Computed values

| compound | system | method | remark | ferroelectric modulation of the electron barrier height (polarisation away from minus towards the electrode) [eV] |
|---|---|---|---|---|
| shorted FeCAP made of (001)-oriented Pca21 Hf₀.₅Zr₀.₅O₂ and (111)-oriented, titanium-terminated TiN electrodes | 8 cation planes thick, ordered alloy, rock-salt TiN strained to fit the film, abrupt single-domain model, polarization counted from cubic fluorite, with 1/6 O added for each outermost cation at its top interface, at the top electrode | LDA on r2SCAN+rVV10 geometries | the same calculation in r2SCAN+rVV10 missed its lab check; sensitive to spin; includes any change in the interface's bonding | 0.12 |